DFT results

hexagonal Ni2Ag3O4 [P63/mmc]; r²SCAN; Neel temperature: 154 K
monoclinic Ti2K3Br9 [P21]; r2SCAN+U+rVV10; Neel temperature: 1.7 K
tetragonal MnFrP [P4/nmm]; r²SCAN; Neel temperature: 311 K; fastest spin-wave speed: 33 km/s
tetragonal AuVTi2N [P4/mmm]; r²SCAN (remark: With all its spins parallel, the crystal lies 97 meV per spin above this order in r2SCAN, which is far more than in the model. So its spins don't follow the model, and none of these values can be relied on); Neel temperature: 439 K; T_MF: 625 K; Θ_CW: 440 K; total magnon bandwidth W_mag: 161 meV; fastest spin-wave speed: 19 km/s; magnon velocity (minimum): 14 km/s
orthorhombic PtPdTi2 [Cmmm]; r²SCAN; Neel temperature: 143 K; T_MF: 308 K; Θ_CW: 240 K; fastest spin-wave speed: 11 km/s
tetragonal TiMnSr2O6 [P4/mmm]; r²SCAN; Neel temperature: 89 K; T_MF: 206 K; Θ_CW: -268 K; total magnon bandwidth W_mag: 35 meV; fastest spin-wave speed: 14 km/s; magnon velocity (minimum): 3.1 km/s
YCr4Al8 [I4/mmm]; r²SCAN; Neel temperature: 1740 K; fastest spin-wave speed: 130 km/s
hexagonal CuNi [P-6m2]; r²SCAN; Neel temperature: 176 K; Θ_CW: 190 K; fastest spin-wave speed: 38 km/s
orthorhombic AgPd4V [Pmmm]; r²SCAN; Neel temperature: 296 K; fastest spin-wave speed: 93 km/s
Ca5Co2N6 [C2/c]; r²SCAN; Neel temperature: 97 K; T_MF: 391 K; Θ_CW: -601 K; total magnon bandwidth W_mag: 51 meV; fastest spin-wave speed: 25 km/s; magnon velocity (minimum): 6.5 km/s
Sr3CoRu2O9 [P-3m1]; r²SCAN; Neel temperature: 322 K; T_MF: 485 K; Θ_CW: 180 K; total magnon bandwidth W_mag: 163 meV; fastest spin-wave speed: 15 km/s
tetragonal Rh6CrTi [P4/mmm]; r²SCAN; Neel temperature: 384 K; T_MF: 479 K; Θ_CW: -76 K; total magnon bandwidth W_mag: 251 meV; fastest spin-wave speed: 60 km/s
Zr3MnRh2 [P4/mmm]; r²SCAN; Neel temperature: 1020 K; fastest spin-wave speed: 31 km/s; magnon velocity (minimum): 22 km/s
V4Ga3 [I4/mmm]; r²SCAN (remark: The state that began with all its spins parallel has lost its moments, and lies 41 meV per spin above this order in r2SCAN, which is far less than parallel spins do in the model. So its spins don't follow the model, and none of these values can be relied on); Neel temperature: 491 K; T_MF: 881 K; Θ_CW: -507 K
monoclinic MoVZnO4 [C2/c]; r²SCAN; Neel temperature: 329 K; magnon velocity (minimum): 18 km/s
orthorhombic FeGeOTe [Pbcm]; r²SCAN; Neel temperature: 158 K; T_MF: 268 K; Θ_CW: -133 K; total magnon bandwidth W_mag: 50 meV; fastest spin-wave speed: 12 km/s; magnon velocity (minimum): 4.0 km/s